bare Ru(0001), reaction [C4H9S]* + Ru(acac)2(CO)2 → [C4H9S]Ru(acac)2(CO)* + CO (Ru(acac)2(CO)2 = bis(acetylacetonato)dicarbonylruthenium) at a full inhibitor layer of butanethiol (bound by BuSH → C4H9S* + ½ H2; 5.7 per nm²), 1.57 nm² cell, gas at 10 Pa; transition-state theory on r2SCAN+rVV10 (remark: not checked against measurements; from a constrained structure, not a true saddle; with estimated vibrations); log10 of the pre-exponential factor for the reaction from the adsorbed state in s⁻¹ at 250 °C: 11.4; common logarithm of the forward reaction rate coefficient (per second, from the adsorbed state) at 250 °C: -62.4
(111) face of TiN with a complete fluorine adlayer in the bulk-continuation nitrogen sites, reaction Ru(dmbd)(CO)3 → Ru(dmbd)(CO)2* + CO (Ru(dmbd)(CO)3 = tricarbonyl(2,3-dimethylbutadiene)ruthenium), 10 Pa gas pressure, 0.93 nm² cell; transition-state theory on optB88-vdW//r2SCAN+rVV10 (remark: r2SCAN+rVV10 missed its lab check on sticking probabilities; a higher saddle may lie on the way; an upper limit); Ea(from adsorbed state, 250 °C) in the Arrhenius rate law: 1.60 eV; common logarithm of the forward reaction rate coefficient (per second, from the adsorbed state) at 250 °C: -1.8; log10 of the reactive sticking coefficient at 250 °C: -13.8